DFT results

LaBiO3 in No. 161 / r2SCAN+rVV10 / bulk modulus B: 63 GPa
HgZnTeSe in No. 160, start: HSE06 / G₀W₀@HSE06 / smallest direct quasiparticle gap from G0W0 on top of HSE06: 0.94 eV / smallest vertical gap relative to the band gap E_g, both from HSE06-based G₀W₀: 0.00 eV
NbW4(0 0 1) slab in No. 12 / DFT-r2SCAN / work function φ: 3.92 eV
Sc4Sb3Se in No. 65 / DFT-r2SCAN / shear modulus G: 45 GPa / modulus of elasticity in tension: 113 GPa
Pt2Ge in I4/mmm / DFT-r2SCAN / ΔH_f: -0.43 eV/atom
MgHgSeS in No. 156 / DFT-HSE06 / calculated minimum direct band gap: 1.51 eV
MgSc2Te4 in No. 12, temperature: 300, mass of: Mg, mass: 72.6 / Boltzmann equation in PET-MAD, on a structure that the potential relaxed and DFT didn't, with Mg's mass set to 72.6 / coherence fraction κ_C/κ_L at 300 K (MLIP, BTE, one element's mass changed): 8.83 % / relative contribution of four-phonon processes to the scattering of heat-carrying modes at 300 K, from the Boltzmann transport equation with a machine-learned potential and one element's atomic mass modified: 9.7 % / phonon MFP at 50% κ_L accumulation at 300 K from the MLIP-based BTE with the atomic mass of one element modified: 13.8 nm / κ_lat(300 K) along the a axis from the BTE with MLIP force constants and mass substitution on one element: 0.97 W/(m·K) / BTE-calculated LTC along the b axis at 300 K using a machine-learned force field with one element assigned a different mass: 2.03 W/(m·K) / c-axis lattice thermal conductivity κ_l at T = 300 K from Boltzmann transport with a machine-learning force field (MLFF) and a modified mass for one atomic species: 1.67 W/(m·K)
Ca2FeMoO6 in P21/c, (10-1) surface / DFT-r2SCAN / work function φ: 4.40 eV
TiVGaN(10-10) slab in No. 186 / DFT-PBEsol / work function φ: 3.93 eV
HgSb2 in No. 164 / HSE06, intrinsic part, bands filled at 300 K / intrinsic spin Hall conductivity calculated with HSE06: 760 ħ/e S/cm / unconventional spin Hall conductivity (HSE06, spin polarisation along the spin flow): 235 ħ/e S/cm
RbGe3As3 in No. 62 / DFT-r2SCAN / calculated E_gap: 1.22 eV
Na2ZrTe3 in No. 12 / DFT-r2SCAN / calculated density: 4.78 g/cm3 / energy relative to competing phases: -46 meV atom⁻¹ / atomization energy per atom: 3.58 eV/atom
HfTa2C3 in No. 164 / DFT-r2SCAN / ΔH_f: -0.85 eV/atom
K3LiP2O7 in No. 20 / the Bethe-Salpeter equation for an X-ray absorption spectrum (on r2SCAN's bands) (remark: at one of O's 4 sites) / BSE absorption cross-section at the first O K-edge peak: 3.67 Mb
LaGaSn in P3m1 / r2SCAN+rVV10 / magnetic moment per atom: 0.00 Bohr magnetons per atom
Co4SnSb12 in Im-3, (211) surface, no spin / DFT-r2SCAN / surface energy σ: 0.78 J m-2